Calculations on a surface Rh atom (bonded to 9 Rh, and to N and Al of the adsorbate; 0.2 Å above the adsorbate-free surface's top heavy atom; one of 3 alike) beside intact adsorbed Al(NMe2)3 on adsorbate-free Rh(111) (1.01 nm⁻² coverage) with PBEsol ΔSCF on r2SCAN+rVV10 geometries (remark: its lab check passed, but had no case like this) yield a Rh 3d5/2 binding energy (referenced to the Fermi level, calibrated to one measured line) of 307.11 eV and a Rh 3d5/2 binding energy shift relative to the substrate peak of -0.11 eV.